WS<sub>2</sub> (No. 194), 2H polytype, in tension along [0001], other stresses relaxed
functional: r2SCAN+rVV10
lowest phonon frequency at 7.5% tensile strain (small-supercell wavevectors, translational modes excluded, negative if imaginary): 0.41 THz

Ti_i in amorphous Ni<sub>55</sub>W<sub>45</sub>, relaxed from the largest voids, mean over sites
functional: DFT (r2SCAN)
remark: a learned potential made the glass
Q<sub>B</sub>(Ti) at the TS of the lowest-E<sub>a</sub> hop: 1.25 e
Bader volume of Ti at the saddle point of the lowest-barrier hop: 9.4 Å³
m_Ti at the transition state (TS) of the lowest-barrier hop: 0 Bohr magnetons
nearest-neighbor distance of Ti at the saddle point of the lowest-barrier hop: 2.23 Å

glassy SiO_x at x = 1.75 (Si<sub>40</sub>O<sub>70</sub> structural model), reaction Si-Si + HCl → Si-Cl + H-Si of one molecule with one Si-Si bond, mean over 3 typical bonds
functional: r2SCAN+rVV10
remark: this method missed its lab check on reaction energies; the glass is a bond-switching model; many such bonds gave no path
ΔE<sub>rxn</sub> (vs. free molecule + empty glass, negative = favourable): 0.19 eV

amorphous InZnO_x (In/Zn = 2/1), O atom (bonded to 4 In; 3.96 Å from the defect) at interstitial H (charge -1; as H on metal; nearest metals Zn at 1.7 Å, In at 2.1 Å, In at 3.0 Å, Zn at 3.3 Å and In at 3.9 Å)
functional: LAK on r2SCAN geometries
remark: such values missed their lab check; a learned potential made the glass; usually not the lowest form at this charge
NQCC C_Q for ¹⁷O: 2.17 MHz